First-principles data

Crystal & Space group & Theory & Remark & E$_{f}$ [eV per atom] \\
\hline
CaIrGaSi & R3m & LDA & doubtful: it includes the strain energy of another functional's geometry & -0.64 \\
Ag$_{2}$NiGeS$_{4}$ & I$\bar{4}$, no. 82 & r2SCAN+rVV10 & doubtful: it includes the strain energy of another functional's geometry & -0.35 \\